Computed values

hydroxylated bixbyite In2O3(111), with 3.4 bridging OH per nm², surface O atom (bonded to H and In, and to Ga of the adsorbate; 0.8 Å above the adsorbate-free surface's top heavy atom) beside the adsorbed product of the step O-H* + GaEt3 → O-GaEt2* + C2H6, coverage 0.56 per nm² / PBEsol ΔSCF on r2SCAN+rVV10 geometries (remark: its lab check passed, but had no case like this; the product may have lower forms) / core-level O 1s binding energy (from the vacuum level of the adsorbate-free surface, calibrated to one measured line) 535.80 eV / core-level O 1s binding-energy shift (relative to the substrate's own line) 1.74 eV
the reaction Rh(acac)(cod)* + O* → Rh(CH3C(O)CHC(CH2)O)(cod)* + OH* on Rh(100), acac: acetylacetonate, cod: 1,5-cyclooctadiene / r2SCAN+rVV10//rev-vdW-DF2 (remark: the same calculation in rev-vdW-DF2 missed its lab check) / activation barrier from the separately adsorbed reactants 1.00 eV
gas-phase reaction Ru(C6H6) + Si(OH)(NH2)3 → RuH(OSi(NH2)3)(C6H6), second reactant: a molecular model of a silanol on nitride; surface modeled: silicon nitride / r2SCAN-D4//ωB97X-D3(BJ) (ωB97X-V for some structures) (remark: not checked against measurements; the new group bends back onto the metal, which a surface may not allow) / reaction enthalpy at 298 K -253.0 kJ/mol
SiBrI₃(ads) → SiI₃(ads) + Br(ads) on Si-terminated Mo₅Si₃(110) / optB88-vdW//rev-vdW-DF2 (remark: the same calculation in rev-vdW-DF2 missed its lab check) / activation barrier from the adsorbed reactant 0.41 eV / energy of the transition state relative to the gas-phase reactant -2.15 eV
hydroxylated m-HfO₂(1̄11) (2.3 terminal OH and 2.3 μ-OH per nm²), band of the skeletal bend at C bonded to C and three F (mixed with the antisymmetric C-F stretch of CF bonded to C and two F; skeletal bend at C bonded to C and two O; the 2nd highest in wavenumber of 4 such; one mode per cell) at the reacting site after the step OH* + CF3COOH → O2CCF3* + H2O, cell area 1.3 nm² / r2SCAN+rVV10 (remark: the product may have lower forms) / share of the named motion in the band 41 %
4H-silicon carbide, Rh interstitial, 4H polytype, charge -1, atom: C with 4 Si at 1.75 to 2.03 Å and 1 Rh at 2.07 Å, 2.1 Å from the defect / r2SCAN ΔSCF (remark: such values missed their lab check) / core-level C 1s binding-energy shift (relative to the same site in the perfect crystal) -0.53 eV / core-level C 1s binding-energy shift (relative to the mean over C's sites in the perfect crystal) -0.50 eV / initial-state part of the C 1s shift (relative to the same site in the perfect crystal) -0.20 eV / final-state (screening) part of the C 1s shift (relative to the same site in the perfect crystal) -0.33 eV
NH adsorbed on Al/Co-terminated CoAl(110) precovered with 6.6 AlCl per nm², 0.91 nm² cell / rev-vdW-DF2 / net Bader charge on the adsorbate -1.06 e / work function change on adsorption -0.12 eV / highest harmonic wavenumber of the adsorbate 3423 cm-1
amorphous In-Zn oxide (In:Zn = 1:5), Zn atom (bonded to 4 O; 2.50 Å from the defect) at interstitial H (charge -1; as a hydroxyl; nearest metals Zn at 2.5 Å, Zn at 2.6 Å, Zn at 2.6 Å, Zn at 2.7 Å and In at 2.7 Å) / r2SCAN meta-GGA (remark: such values missed their lab check; a learned potential made the glass; it may ionize in a larger cell; metals trap two of the electrons, and in HSE06 such forms are almost never as stable as charge +1; includes a lasting rearrangement of the glass) / quadrupole coupling C_Q of ⁶⁷Zn -5.6 MHz / field-gradient asymmetry η 0.53
H interstitial in amorphous In-Ga-O (In:Ga = 1:2), 180-atom model no. 1, E_F = E_CBM, chemical potential from ½H₂ / DD-PBE0 (remark: a learned potential made the glass; the activation energy is too high, to judge by measurements) / lowest formation energy plus long-range migration barrier (charge +1) 0.95 eV
reaction MoBr4(g) + Si3H8(g) → MoSi2(s) + SiBr4(g) + 4 H2(g) / ωB97M-V with measured sublimation enthalpies and rev-vdW-DF2's formation energy of the solid (remark: this method missed its lab check) / reaction enthalpy at 298 K -5.31 eV
N vacancy decorated with 2 F atoms in the interfacial region of Al₂O₃ on Al₀.₂₅Ga₀.₇₅N(0001), d = 1.5 Å into Al₀.₂₅Ga₀.₇₅N, interface 1: Ga-polar Al₀.₂₅Ga₀.₇₅N(0001)/Al₂O₃ / r2SCAN meta-GGA (remark: one site in one model; the defect moves or rebonds away from this site; includes a wider rearrangement of the stack; not checked against measurements) / binding energy (positive if bound) relative to 2 free F atoms (charge +1 before and after) 8.87 eV / binding energy (positive if bound) relative to 2 free F atoms (Fermi level at mid-gap of Al0.25Ga0.75N) 8.87 eV
amorphous Al2O3 on amorphous SiO2, Si atom (bonded to 1 H at 1.46 Å and 3 O at 1.59 to 1.69 Å; bonded to the added H; 0.1 Å into the amorphous Al2O3 from the interface) at an O vacancy with added 2 H (charge +2; 0.4 Å into the amorphous Al2O3 from the interface) in a stack / PBEsol ΔSCF on HSE06 geometries (remark: atoms' shifts narrowly missed their lab check; one small model of the interface; includes a wider rearrangement of the stack; the frozen core made Si's shifts 12% too large in test molecules; includes this model's interface dipole) / core-level Si 2p binding-energy shift (relative to the mean line inside the amorphous SiO2 without the defect) 0.30 eV / initial-state part of the Si 2p shift (relative to the mean line inside the amorphous SiO2 without the defect) 0.57 eV / final-state (screening) part of the Si 2p shift (relative to the mean line inside the amorphous SiO2 without the defect) -0.27 eV
bond scission in Mo(NH₂)(PF₃)₃* to give Mo(PF₃)₃* and NH₂* on a β-Mo₂N(001) slab terminated by Mo and N atoms / rev-vdW-DF2 (remark: this method missed its lab check) / activation barrier from the adsorbed reactant 1.04 eV
hydroxylated (0001) surface of hexagonal La₂O₃ with 10.0 OH groups per nm², reaction O-AlMe(OiPr)* + H2O → O-Al(OH)(OiPr)* + CH4 (co-reactant's ligand exchange; following O-H* + AlMe2(OiPr) → O-AlMe(OiPr)* + CH4; the grafted Al is bonded to one O and one OH of the surface), 1.20 nm² surface cell / RPBE//r2SCAN+rVV10 (remark: not checked against measurements) / adsorption energy before reaction (negative if bound) -0.12 eV / reaction energy (from the separated reactants to the separated products) -1.60 eV / reaction energy (from the separated reactants to the adsorbed products, before desorption) -1.50 eV / desorption energy of the gaseous product -0.10 eV
amorphous ternary oxide containing gallium and zinc in a mole ratio of 5 to 1, O atom (bonded to 2 Ga and 1 Zn at 1.81 to 2.07 Å), sample 7, generated by quenching, no defect introduced / LAK on r2SCAN geometries (remark: such values missed their lab check; a learned potential made the glass; the sign means little, as η is near 1) / quadrupole coupling C_Q of ¹⁷O -5.07 MHz
Ir(111) with no preadsorbed species, band of the rock of CH2 bonded to C and Ir (mixed with the rock of CH3 bonded to C; one mode per cell) at the reacting site before the step ZnEt* → Zn* + Et* (earlier: ZnEt2 dissociates at its bond to Et), cell area 1.0 nm² / GGA-PBEsol (remark: such values missed their lab check in r2SCAN+rVV10) / harmonic wavenumber 631 cm-1
CH₃CH₂I(a) → C₂H₅(a) + I(a) on the Mo(110) surface with a preadsorbed chlorine density of 8.9 atoms/nm², surface cell area 1.12 nm² / harmonic transition-state theory on r2SCAN+rVV10//rev-vdW-DF2 (remark: the same calculation in rev-vdW-DF2 missed its lab check on clean surfaces' barriers; the barrier may be too high, as the path starts above the reactants' lowest state; the saddle is mainly another motion than the bond's breaking) / log10 of the forward rate constant in s⁻¹ (200 °C) -1.1 / log10 of the forward rate constant in s⁻¹ (300 °C) 1.2 / log10 of the forward rate constant in s⁻¹ (400 °C) 2.8 / log10 of the reaction probability per collision from the gas (300 °C, if the layer doesn't block it) -12.1
reaction of H₃PO₄ with Si(OH)₃–OSi(OH)₃ (model compound for SiO₂) that cleaves the Si–O linkage in aqueous solution, 4 added explicit waters, c(etchant) = 1 mol/L, along the associative path / PBE0-D3(BJ)/SMD//B3LYP-D4 (remark: this method missed its lab check) / Gibbs energy of the reactant complex relative to the separated reactants (25 °C) -1.6 kJ/mol / Gibbs energy of the first transition state relative to the separated reactants (Si-O forms and H transfer, 25 °C) 54.5 kJ/mol / Gibbs energy of the intermediate relative to the separated reactants (adduct, 25 °C) 29.8 kJ/mol / Gibbs energy of the second transition state relative to the separated reactants (Si-O breaks and 4 H transfers, 25 °C) 63.1 kJ/mol / Gibbs energy of the product complex relative to the separated reactants (25 °C) 3.5 kJ/mol
bare Ge(100) slab with p(2×2) dimer buckling, C atom (in C5H5; bonded to H and 2 C; C-C 1.41 to 1.45 Å; one of 2 alike) of the adsorbed product of the step MgCp2 → Mg(C5H5)* + C5H5*, θ = 0.78 nm⁻² / PBEsol ΔSCF on r2SCAN+rVV10 geometries (remark: its lab check passed, but had no case like this; the product may have lower forms) / core-level C 1s binding energy (from the vacuum level of the adsorbate-free surface, calibrated to one measured line) 289.32 eV
low quartz (silica), Si-site Ga neighboring a H interstitial, lowest-energy configuration for each charge state / HSE06 hybrid DFT (remark: the pair may not be bound; not checked against measurements) / lowest principal value of the elastic dipole (positive if it expands the crystal) (charge -2, Fermi level at the valence band top) 1.6 eV / middle principal value of the elastic dipole (positive if it expands the crystal) (charge -2, Fermi level at the valence band top) 4.3 eV / highest principal value of the elastic dipole (positive if it expands the crystal) (charge -2, Fermi level at the valence band top) 7.1 eV
monoclinic ZrO₂ (P21/c) alloyed with Y and V at 6.25% and 6.25% of the metal sites, respectively, zero stress, one Zr₂₈Y₂V₂O₆₄ special quasirandom structure (SQS) / HSE06 hybrid DFT / mean static permittivity (at fixed strain) 21.2 / lowest principal static permittivity (at fixed strain) 16.5 / middle principal static permittivity (at fixed strain) 22.0 / highest principal static permittivity (at fixed strain) 25.0
single Ni atom adsorbed at the B step edge (triangular microfacet) of Os(0001) / RPBE (remark: the same calculation in r2SCAN+rVV10 missed its lab check on metal adatoms) / adsorption energy at the step's foot, from the free atom (negative if bound) -4.245 eV
Pd in place of one Al atom 2.7 Å below the Al-terminated γ-TiAl(110) surface, indices of the four-atom cell / r2SCAN+rVV10 on rescaled rev-vdW-DF2 geometries (remark: the same calculation in rev-vdW-DF2 missed its lab check on pure metals; the slab may have a lower magnetic state) / substitution energy (Pd taken from solid Pd, Al returned to solid Al) -0.31 eV / segregation energy (from the like site 5.5 Å deep, negative if this site is favored) -0.11 eV
amorphous In-Ga-Zn oxide (In:Ga:Zn = 1:2:1), Ga atom (bonded to 4 O; 3.33 Å from the defect) at an O vacancy holding one H (charge -1; as H on metal; the missing O was bonded to 1 In and 2 Ga; nearest metals Ga at 1.9 Å, In at 2.0 Å, Ga at 2.5 Å, Zn at 2.7 Å and In at 3.1 Å) / LAK on r2SCAN geometries (remark: such values missed their lab check; a learned potential made the glass; metals trap two of the electrons, and in HSE06 such forms are almost never as stable as charge +1; includes a lasting rearrangement of the glass) / quadrupole coupling C_Q of ⁷¹Ga 18.2 MHz
O interstitial in amorphous Ga-Zn-O (Ga:Zn = 1:1), averaged over sites, E_F = CBM, ½O₂ reference / HSE06 hybrid DFT (remark: a learned potential made the glass; not checked against measurements, and a related check on crystals missed) / formation energy (charge 0) 1.01 eV / formation energy (charge -2) -1.85 eV
I-terminated Si(100)-(2×1), one I per dimer atom, etch step (*Si)2(*SiI)SiI → the surface without it + SiI2(g) (SiI2 leaving, with its neighbour's I), 1.18 nm² surface cell / HSE06-D3(BJ)//r2SCAN+rVV10 (remark: r2SCAN+rVV10 missed its lab check on barriers; for the first to leave a perfect terrace; includes the strain of a crowded layer; the product is barely a minimum; the saddle may be that of another motion) / reverse barrier (from the adsorbed products) 0.00 eV
subsurface interstitial O under the N-terminated ε-TaN(101̄1) surface, oxygen overlayer of 9.5 atoms/nm² (8 per cell), most loosely bound atom at its most stable interstitial site within a depth of 2.15 Å, others left adsorbed / rev-vdW-DF2 (remark: the layer reconstructs the surface, and other reconstructions may be lower; a whole plane shifted sideways, so it may depend on the slab's size) / vibrational frequency of O in the fixed host (lowest of three modes) 394 cm⁻¹ / vibrational frequency of O in the fixed host (middle of three modes) 511 cm⁻¹ / vibrational frequency of O in the fixed host (highest of three modes) 527 cm⁻¹
Si occupying one C site near the interface between (0001)-oriented 4H-SiC and its Al₂O₃ overlayer, 1-O, 3-Si bonded site 0.5 Å into 4H-SiC from interface 2, C face (0001̄) against Al₂O₃ / HSE06 hybrid DFT (remark: one site in one model; this method missed its lab check) / isotropic Si-29 hyperfine coupling of the atom with the most spin (charge state +2) 6.7 MHz
a regular Si-O bond near the interface of Si4O5N2 on Si(001), 1.4 Å into the amorphous Si4O5N2 from interface 1, total charge 0, reaction: among the atoms of Si-O + H2, a step that breaks H-H and forms Si-H and O-H / HISS (remark: one path at one site in one model; not checked against measurements) / energy of the initial state relative to the neutral site alone and H2 in the gas -0.01 eV
acac adsorbed on Al-terminated θ-CuAl2(001) precovered with 8.2 O per nm², 1.83 nm² cell, acac: acetylacetonate / rev-vdW-DF2 (remark: the surface itself rearranges; the layer rearranges into a lower form than its reference; the layer has a lower arrangement that the search missed; the search may have missed a lower arrangement of the layer) / shortest bond from adsorbate O to surface Al 1.74 Å / shortest bond from adsorbate C to surface Al 2.10 Å / longest C-C bond length within the adsorbate 1.54 Å / longest C-O bond length within the adsorbate 1.41 Å
amorphous indium gallium zinc oxide with an atomic ratio of In:Ga:Zn = 3:2:1, In atom (with a share of the trapped electrons; neighbours O at 2.14, 2.15, 2.18, 2.24 and 2.39 Å; nearest metal In at 3.11 Å; 1.97 Å from the defect) at an O vacancy with one H 2.8 Å away (charge -1; as H on metal; the missing O was bonded to 4 In; the metals nearest to the vacant site are In at 1.7 Å, In at 2.0 Å, In at 2.2 Å, In at 2.4 Å and Ga at 3.4 Å) / r2SCAN ΔSCF (remark: not checked against measurements; a learned potential made the glass; it may ionize in a larger cell; metals trap two of the electrons, and in HSE06 such forms are almost never as stable as charge +1; without the cell's charged background, about 0.2 eV higher per unit of positive charge) / core-level In 3d binding-energy shift (relative to its element's mean in the defect-free film) -0.32 eV
amorphous InGaZnO4 with 6.9 OH per nm², surface O atom (bonded to H, and to Hf of the adsorbate; accepting an H bond from O, donating an H bond to O; 1.5 Å below the adsorbate-free surface's top heavy atom) beside the adsorbed product of the step O-H* + O-Hf(NMe2)3* → (O)2Hf(NMe2)2* + HNMe2 (earlier: Hf(NMe2)4 binds at O-H and loses NMe2 as HNMe2), coverage 0.86 per nm² / PBEsol ΔSCF on r2SCAN+rVV10 geometries (remark: its lab check passed, but had no case like this; one small patch, and a learned potential made the glass; the surface is metastable, as it has a lower form; the product may have lower forms) / core-level O 1s binding energy (from the vacuum level of the adsorbate-free surface, calibrated to one measured line) 535.18 eV / core-level O 1s binding-energy shift (relative to the substrate's own line) 0.54 eV